DFT results

tetragonal Ti$_2$Nb$_2$CN$_3$ (space group P4mm), sulfur replacing nitrogen (site 3 of 3), 1 in every 12 substituted | MACE-MPA-0 (machine-learned potential) | substitution energy: 2.2 eV
epsilon-InSe, sodium replacing selenium (site 2 of 2), 1 in every 16 substituted | rVV10 | substitution energy: 1.1 eV
tetragonal Cs$_2$CuAuI$_6$ (space group I4/mmm), neutral iodine vacancy defect (6-fold site), 30-atom host supercell | HSE06 | theoretical widest gap near the Fermi level: 1.746 eV | theoretical gap between filled and empty levels: 0.928 eV | net spin moment of the cell: 1 μB | largest spin moment on one atom: 0.311 μB
monoclinic Pt$_2$AuAg$_8$ (space group C2/m) | HSE06 (remark: doubtful: it includes the strain energy of another functional's geometry) | formation energy: 0.0 eV/atom
tetragonal Si$_2$C (100) surface (space group I$\bar{4}$m2), d$_{slab}$ = 6.5 Å | r2SCAN+rVV10 | density of states within about 0.2 eV of the Fermi level: 0.130 states/eV per atom
rhombohedral Ru$_4$Ir (10$\bar{1}$1) surface (space group R$\bar{3}$m), d$_{slab}$ = 6.9 Å | BEEF-vdW | density of states within about 0.2 eV of the Fermi level: 1.363 states/eV per atom
trigonal Co$_7$Ni$_2$Cu (space group P3m1), manganese replacing cobalt (site 5 of 7), x_Mn = 3.57% | OFR2 | density of states within about 0.4 eV of the Fermi level: 0.890 states/eV per atom | spin polarisation near the Fermi level: -54.46 % | net spin moment of the cell: 52.53 μB | largest spin moment on one atom: 2.845 μB
trigonal BaMgCu$_2$Si$_2$ (space group P$\bar{3}$m1), zinc replacing copper, x_Zn = 25% | r2SCAN | density of states within about 0.4 eV of the Fermi level: 0.367 states/eV per atom
LiNO₃ (space group C2/c), F at the O position, 1 in every 18 substituted | r2SCAN | net spin moment of the cell: 1 μB | largest spin moment on one atom: 0.344 μB
monoclinic La$_3$In$_2$Ga$_2$ (010) surface (space group C2/m), d$_{slab}$ = 10.4 Å | r2SCAN | density of states within about 0.2 eV of the Fermi level: 0.848 states/eV per atom
orthorhombic MgCu$_2$O$_4$ (space group Imma) | HISS | largest spin moment on one atom: 0.811 μB
PtFeO$_2$, thin (11$\bar{2}$0)-oriented layer, around 8 Å in thickness, indices relative to the ordered structure's axes, outermost Fe exchanged for Ni | PBEsol | net magnetic moment: 0.2 μB/atom